Simulation summary

- H2PbFe2As2O10 [C2/m], (100) biaxial strain, ε = -3%: WC magnetic moment per atom 0.51 μB per atom
- BaFe2TiO6 [P4/mmm]: DFT-PBEsol (remark: doubtful) magnetic moment per atom 0.46 μB per atom
- fresnoite-type Na2VP2O8: PBE+U magnetic moment per atom 0.08 μB per atom
- TiAlO3 [R3c]: DFT-HSE06 magnetic moment per atom 0.20 μB per atom
- Pb2Rh2O5 [P4/mmm]: DFT-PBEsol magnetic moment per atom 0.18 μB per atom
- MnFe2B2O6 [Pnnm]: PBE+U magnetic moment per atom 0.00 μB per atom
- Ruddlesden-Popper Sr2MnO4, -1% [110] uniaxial strain: DFT-r2SCAN magnetic moment per atom 0.00 μB per atom
- manganese(II) iodide [P-3m1], pressurized to 6 GPa: DFT-HSE06 (remark: not the ground state) magnetic moment per atom 1.67 μB per atom
- Mo6Mn6P7 [P-6]: DFT-PBE magnetic moment per atom 0.67 μB per atom
- ordered TiI1.5Br1.5 [Pm]: PBE+D3(BJ) magnetic moment per atom 0.04 μB per atom
- LaNiO3 [R-3c]: WC magnetic moment per atom 0.09 μB per atom
- Y4V3SnO14 [R-3m]: DFT-r2SCAN magnetic moment per atom 0.14 μB per atom